Calculated properties

We ran ωB97X-D3(BJ) on the gas-phase reaction MoO2I2 + CH3CH(CH3)OH → MoO2(CH3CH(CH3)O)I + HI and found that its reaction entropy at 298 K and 1 bar is -26.8 J/(mol K) and its zero-point contribution to the reaction enthalpy is -12.4 kJ/mol.
We ran PBEsol + harmonic transition-state theory on rescaled r2SCAN geometries and vibrations on He migration by the interstitial mechanism in MoN (Pnma) (in the slowest direction, along [001]) (remark: not checked against measurements; most of the impurity would be trapped at vacancies, so a measured diffusivity would be lower) and found that its log10 of the diffusivity in m²/s (100 °C) is -27.7, its log10 of the diffusivity in m²/s (400 °C) is -18.0, its log10 of the diffusivity in m²/s (800 °C) is -13.6, its activation energy of diffusion (Arrhenius slope at 400 °C) is 1.61 eV and its log10 of the diffusion prefactor D0 in m²/s (400 °C) is -6.0.
When a Cl atom (in Cl3Si; bonded to Si; one of 3 alike) of reacted SiCl4 (split into Cl3Si (on O) and Cl (with no bond to the surface)) on amorphous Ta2O5 with 4.7 OH per nm² (coverage 0.79 per nm²) is calculated with r2SCAN ΔSCF on r2SCAN+rVV10 geometries (remark: not checked against measurements; one small patch, and a learned potential made the glass; the surface is metastable, as it has a lower form; other products may be lower), the core-level Cl 2p3/2 binding-energy shift (relative to Cl bonded to Si in gaseous SiCl4) is -2.44 eV, the initial-state part of the Cl 2p3/2 shift (relative to Cl bonded to Si in gaseous SiCl4) is -1.36 eV and the final-state (screening) part of the Cl 2p3/2 shift (relative to Cl bonded to Si in gaseous SiCl4) is -1.08 eV.
When the bound vacancy–chlorine pair in Au (Fm-3m) (vacancies in equilibrium, under 1 bar each of HCl and H2, if no compound forms) is calculated with PBEsol on rescaled r2SCAN geometries (remark: not checked against measurements), the log10 of the solubility in Cl atoms per host atom (100 °C) is -32.3, the log10 of the solubility in Cl atoms per host atom (400 °C) is -19.8 and the log10 of the solubility in Cl atoms per host atom (800 °C) is -13.9.
We ran TASK on V_O + N near the interface of a-HfO2 on a-InGaZn4O7 (2.7 Å into the amorphous InGaZn4O7 from interface 1) (remark: one site in one model; shallow levels aren't counted; the passivant doesn't stay bonded at the defect; includes a wider rearrangement of the stack; a more oxidized form may be more stable; its depth differs with its charge) and found that its stable charge with the Fermi level at the VBM of amorphous InGaZn4O7 is 5 e.
When an O atom (bonded to 3 Ga; to 4 Ga without the defect; 2.21 Å from the defect) at an O vacancy holding one H (charge +1; as H on metal; the missing O was bonded to 3 Ga; nearest metals Ga at 1.9 Å, Ga at 2.2 Å, Ga at 2.5 Å, Ga at 3.4 Å and Ga at 3.4 Å) in amorphous ternary oxide containing indium and gallium in a mole ratio of 1 to 5 is calculated with HSE06 on r2SCAN geometries (remark: such values missed their lab check; a learned potential made the glass; includes a lasting rearrangement of the glass), the quadrupole coupling C_Q of ¹⁷O is 5.49 MHz.
When NH2 adsorbed on the (10-15) surface of ruthenium precovered with 1.2 dmpd per nm² (1.69 nm² cell, dmpd: 2,4-dimethylpentadienyl) is calculated with rev-vdW-DF2 (remark: this method missed its lab check on clean surfaces; the clean surface's cell may differ in width), the change in adsorption energy from the clean surface (positive if weaker) is 0.19 eV.
We ran r2SCAN on HSE06 geometries on F on O's site next to a vacancy of O in ZrSiO4 (I41/amd) (charge -2, spin 1/2, about Cs symmetry, nucleus: O with 1 Si at 1.62 Å and 2 Zr at 2.13 to 2.26 Å, 3.88 Å from the atom with the most spin, mean of 2 alike) (remark: in a test radical the isotropic part was over 25% off the all-electron value) and found that its isotropic ¹⁷O hyperfine coupling a is -11.0 MHz and its axial ¹⁷O hyperfine coupling b (A∥ = a + 2b) is -1.54 MHz.
When the reaction MoF2* + H* → MoF* + HF* on Mo/Si-terminated tetragonal MoSi2(110) is calculated with RPBE//rev-vdW-DF2 (remark: this method puts whole depositions too far uphill), the reaction energy (each species adsorbed separately) is 0.88 eV.
When a C atom (in a molecule with no bond to the surface; bonded to N and 2 C; C-N 1.37 Å, C-C 1.40 to 1.41 Å) of intact adsorbed benzotriazole on hydroxylated α-Al2O3(0001), with 15.3 bridging OH per nm² (coverage 0.73 per nm²) is calculated with r2SCAN+rVV10, the height above the adsorbate-free surface's top heavy atom is 3.1 Å.
We ran transition-state theory on HSE06-D3(BJ)//r2SCAN+rVV10 with a ωB97M-V cluster correction on the etch step (*O)2SiF2 + Cl2(g) → (*O)SiClF2 + *OCl (Cl2 breaking the Si-O back bond; once the site has reacted with 1 HF) on amorphous SiO2 surface with 1.4 free OH/nm² (at the Si that starts bonded to F at 1.58, F at 1.58, O at 1.59 and O at 1.61 Å, whose 1.61 Å bond breaks, 1.45 nm² cell) (remark: r2SCAN+rVV10 missed its lab check on barriers; a lower path may exist; one patch of a glass that a learned potential made; one site of one small amorphous model; other bonds change too; the surface is metastable, as it has a lower form) and found that its log10 of the rate of crossing the barrier in s⁻¹ (from the gas at 1 Torr, per free site, 25 °C) is -49.4, its log10 of the rate of crossing the barrier in s⁻¹ (from the gas at 1 Torr, per free site, 250 °C) is -27.3, its log10 of the rate of crossing the barrier in s⁻¹ (from the gas at 1 Torr, per free site, 600 °C) is -15.4, its log10 of the rate constant of crossing the barrier in s⁻¹ (from the adsorbed state, 25 °C) is -45.0, its log10 of the rate constant of crossing the barrier in s⁻¹ (from the adsorbed state, 250 °C) is -20.7 and its log10 of the rate constant of crossing the barrier in s⁻¹ (from the adsorbed state, 600 °C) is -7.7.
We ran r2SCAN on an O atom (bonded to 1 In and 2 Ga at 1.84 to 2.23 Å) in amorphous In-Ga oxide (In:Ga = 1:1) (defect-free, quenched sample 7) (remark: such values missed their lab check; a learned potential made the glass) and found that its quadrupole coupling C_Q of ¹⁷O is 4.96 MHz and its field-gradient asymmetry η is 0.30.
When polar Pca2₁ HfO2 with cation-site fractions of 6.25% Y and 6.25% Nb ((001) film at +2% biaxial strain, one quasi-random Hf28Y2Nb2O64 cell, uniform polarization reversal with oxygen crossing the cation planes, through Pbcm) is calculated with HSE06 on r2SCAN+rVV10 geometries (remark: not checked against measurements), the switching barrier is 200.7 meV per formula unit.
We ran LDA on r2SCAN+rVV10 geometries on a short-circuited Pt(111)/Hf0.5Zr0.5O2(111)/Pt(111) capacitor with the film in the ferroelectric Pca2_1 phase (6 cation planes thick, ordered alloy, fcc Pt strained to fit the film, abrupt single-domain model, polarization counted from cubic fluorite, with 1/2 O removed and 1/2 N added for each outermost cation at its top interface, at the bottom electrode) (remark: the same calculation in r2SCAN+rVV10 missed its lab check; an electrode reconstructed; includes any change in the interface's bonding) and found that its change in the electron barrier on polarization switching (pointing away from the electrode minus toward it) is 0.06 eV.
We ran r2SCAN on an O atom (bonded to 1 In, 1 Ga and 1 Zn; 2.84 Å from the defect) at an O vacancy holding one H (charge +1; as H on metal; the missing O was bonded to 3 Ga and 1 Zn; nearest metals Ga at 1.8 Å, Ga at 2.0 Å, Ga at 2.4 Å, Zn at 2.6 Å and Ga at 3.6 Å) in In-Ga-Zn oxide (amorphous, 1:4:1 metal atomic ratio) (remark: not checked against measurements; a learned potential made the glass; without the cell's charged background, about 0.2 eV higher per unit of positive charge; with the core hole its sign may differ) and found that its initial-state O 1s binding-energy shift (relative to its element's mean in the defect-free film) is 0.09 eV and its initial-state O 1s binding-energy shift (relative to the same atom without the defect) is 0.03 eV.
When the recoil ejection of HfCl from the surface of aminated monoclinic HfO2(001), with 3.8 bridging NH2 and 3.8 bridging OH per nm², then modified (added HCl: 1.9 per nm²) (kick along the outward normal to the group HfCl as a whole with ligands that it shared with its neighbours, which has 6 Hf-O and 1 Cl-Hf bonds to the surface and whose Hf lies 3.18 Å below the highest atom, 1.06 nm² cell at 0 K) is calculated with r2SCAN molecular dynamics (remark: not checked against measurements), the outward kinetic energy left to the HfClO(OH) once it has escaped (estimated after a recoil of 31.5 eV) is 12.34 eV.